Simulation summary

r2SCAN linear response, Monte Carlo run on Fe3Pt in R-3m, No. 166, transition: Curie finished: Curie temperature from linear-response exchange parameters = 1545 K; vs experiment: Fe3Pt (ordered, Pm-3m): Curie temperature 450 K
PBE linear response, Monte Carlo run on ZrMn2Si2 in I4/mmm, No. 139, transition: Curie finished: Curie temperature from linear-response exchange parameters = 480 K